First-principles data

* Si(111) with singly terminated top-layer atoms (7.8 per nm² carrying F instead of H, any others keeping H), recoil ejection of SiF from the surface, single trajectory, recoil energy 7.607 eV, whole SiF group kicked along the outward surface normal, 3 Si–Si bonds to the surface, group's Si atom 1.61 Å below the topmost atom, 1.15 nm² cell, 0 K: r2SCAN molecular dynamics sphere-integrated magnetic moment on the SiF fragment after 114.76 fs 0.22 μ_B